| crystal | system | theory | remark | transition-state destabilisation relative to the clean surface, both energies referenced to the gas (positive = less stable) [eV] |
|---|---|---|---|---|
| the reaction Rh(CH2CHCH2)3* + H* → Rh(CH2CHCH2)2* + CH3CHCH2* on Rh(211) precovered with 11.2 H per nm² | 1.78 nm² cell | r2SCAN+rVV10//rev-vdW-DF2 | the same calculation in rev-vdW-DF2 missed its lab check on clean surfaces' barriers; a lower path, on which other bonds change too, may exist; the clean surface's value is doubtful; the barrier may be too low, as DFT didn't follow the whole path; the slab's lower magnetic state isn't used; the clean surface's cell may differ in width; it binds differently on the clean surface | 1.35 |
| dissociation of adsorbed Mo(CH2CHCHCH2)3 into adsorbed Mo(CH2CHCHCH2)2(CH2CHCCH2) and H on H-precovered Mo(110) (11.4 H atoms per nm²) | 1.75 nm² cell | optB88-vdW//rev-vdW-DF2 | the same calculation in rev-vdW-DF2 missed its lab check on clean surfaces' barriers; the clean surface was searched harder than the layer | 3.09 |
| reaction Ti(N(CH3)2)2Cl2* + Si* → Ti(N(CH3)2)2Cl* + SiCl* on Si-terminated C54-TiSi2(111) precovered with 8.8 Si per nm² | 1.82 nm² cell | RPBE//rev-vdW-DF2 | the search may have missed a lower arrangement of the layer; the barrier may be too low, as DFT didn't follow the whole path; it binds differently on the clean surface; the clean surface's cell may differ in width | 0.13 |
| reaction SiH3CH3* → CH3* + SiH3* on Si-terminated PtSi(011) (axes b < a < c) precovered with 5.1 F per nm² | 1.58 nm² cell | RPBE//rev-vdW-DF2 | it binds differently on the clean surface | 1.07 |
| reaction AlH(CH3)2* → AlH(CH3)* + CH3* on Al-terminated RuAl(100) precovered with 1.9 chd per nm² | 1.61 nm² cell, chd: 1,3-cyclohexadiene | optB88-vdW//rev-vdW-DF2 | the same calculation in rev-vdW-DF2 missed its lab check on clean surfaces' barriers; the clean surface's cell may differ in width | 0.21 |
| RuCl4* dissociating into RuCl3* and Cl* on Ru/Si-terminated RuSi (CsCl type) (110) precovered with 4.1 N(CH3)2 per square nanometre | 0.97 nm² cell | rev-vdW-DF2 | this method missed its lab check on clean surfaces' barriers; the saddle has no imaginary mode on a rigid slab; the surface itself rearranges; the layer rearranges into a higher form than its reference, and a lower one may exist | 2.80 |
| SiH2I2* dissociation into SiH2I* and I* on Si-terminated Mo3Si(110) with 7.4 preadsorbed Br atoms per nm² | 1.35 nm² cell | optB88-vdW//rev-vdW-DF2 | the same calculation in rev-vdW-DF2 missed its lab check on clean surfaces' barriers; the layer rearranges into a higher form than its reference, and a lower one may exist; it binds differently on the clean surface | 2.83 |
| reaction TaCl5* → TaCl4* + Cl* on Si-terminated TaSi2(10-12) precovered with 7.9 Cl per nm² | 1.53 nm² cell | RPBE//rev-vdW-DF2 | the layer has a lower arrangement that the search missed; the saddle has no imaginary mode on a rigid slab; the surface itself rearranges; counts from the reactant's rearranged layer; the top may be too high, as its layer is in a higher form than the reactant's; may include a further rebuilding of the surface; it binds differently on the clean surface | 3.43 |